First-principles data

| Formula | Space group | Case | Functional | Result |
|---|---|---|---|---|
| tetragonal AuSi₂SrZn (100) | I4̄m2, no. 119 | slab thickness = 6.4 Å | HSE06 hybrid DFT | electronic DOS in a window of about ±0.2 eV centered on the Fermi energy 0.342 states/eV per atom |
| CuRh₃Zn₂ | - | (010) thin film, ~13 Å slab cut parallel to {110} of the cubic parent structure, with Ni occupying the outermost Cu sites | HSE06 hybrid DFT | electronic DOS in a window of about ±0.2 eV centered on the Fermi energy 0.426 states/eV per atom; near-E_F spin polarization -24.62 %; maximum site-projected spin moment 1.423 μ_B |
| tetragonal LaNiP₂Rh (100) | P4/nmm, no. 129 | slab thickness = 6.1 Å | r²SCAN+rVV10 | electronic DOS in a window of about ±0.2 eV centered on the Fermi energy 0.520 states/eV per atom |
| orthorhombic AuCaIn (100) | Pnma, no. 62 | slab thickness = 14.6 Å | WC | electronic DOS in a window of about ±0.2 eV centered on the Fermi energy 0.501 states/eV per atom |